Computed values

atomic Cl adsorbed on Si-terminated tetragonal MoSi2(112) precovered with 2.4 (CH3)3CN per nm², 1.65 nm² cell; rev-vdW-DF2; shortest interfacial Cl–Si bond, adsorbate Cl to surface Si: 2.19 Å